| formula | symmetry | theory | average volume per atom [Å³/atom] |
|---|---|---|---|
| tetragonal CoAu4Zn5 | P4/mmm, No. 123 | r2SCAN | 15 |
| cubic La3Pt3Sb4 | I-43d, No. 220 | r2SCAN+rVV10 | 25 |
| hexagonal CaRh6SiSb3 | P-6m2, No. 187 | r2SCAN | 17 |
| orthorhombic CePd2Si | Pnma, No. 62 | r2SCAN | 19 |
| trigonal Li2ZnSe2 | P3m1, No. 156 | r2SCAN+rVV10 | 19 |
| NaLiO | P4/nmm | r2SCAN | 10 |
| trigonal RbKReBr6 | P-31c, No. 163 | r2SCAN+rVV10 | 35 |
| orthorhombic TiNbPtAl | Pmmm, No. 47 | r2SCAN | 16 |
| triclinic Li3Cr2TiO6 | P-1, No. 2 | r2SCAN+U | 9 |
| monoclinic V5O12 | C2, No. 5 | r2SCAN+U | 12 |
| tetragonal Ni4AuAl5 | P4/mmm, No. 123 | r2SCAN | 13 |
| rhombohedral MgSc2HfO6 | R3, No. 146 | r2SCAN | 12 |
| hexagonal Cs6OsP4 | P63mc, No. 186 | r2SCAN+rVV10 | 38 |
| Y4MgSe5 | I4/m | r2SCAN | 23 |
| monoclinic Na2SrCeBr8 | P2/m, No. 10 | r2SCAN+rVV10 | 34 |
| CaAu2Zn2In | P-3m1 | r2SCAN | 20 |
| tetragonal Cs2MoBr2Cl4 | I4/mmm, No. 139 | r2SCAN+U+rVV10 | 31 |
| MgMnPd14 | P4/mmm | r2SCAN | 15 |
| cubic Ba2ZnTaO6 | Fm-3m, No. 225 | r2SCAN | 14 |
| Y2Te2Se | Ibam | r2SCAN+rVV10 | 30 |
| monoclinic Pt2CuAu | C2/m, No. 12 | r2SCAN | 15 |
| Y2Au4Ga3Al | P-4m2 | r2SCAN | 20 |
| tetragonal YTaAl | P4/nmm, No. 129 | r2SCAN | 23 |
| orthorhombic Cr2Rh3Zn | Pmmm, No. 47 | r2SCAN | 14 |
| monoclinic YMn2AlO2(BO3)2 | Pc, No. 7 | r2SCAN+U | 11 |
| RbK3Na2Br6 | C2/m | r2SCAN+rVV10 | 33 |
| Na4H2O | Pbam | r2SCAN | 15 |
| tetragonal Tl2ReBr2Cl4 | I4/mmm, No. 139 | r2SCAN+rVV10 | 27 |
| tetragonal LaY2Cu | P4/mmm, No. 123 | r2SCAN | 28 |
| orthorhombic Mg2HfPd3 | Cmmm, No. 65 | r2SCAN | 17 |
| tetragonal Ca2CoNi3Ge4 | P-4m2, No. 115 | r2SCAN | 16 |
| monoclinic GdY3Fe4O12 | Pm, No. 6 | r2SCAN+U | 11 |